Calculated properties

formula	method	remark	energy change upon incorporation by exchange with a surface atom [eV]
single Ru adatom on Cu(100) with In in a quarter of its top layer	r²SCAN+rVV10	the adatom is metastable, as it's lower once it enters or rearranges the surface; the added element's arrangement is assumed	-0.929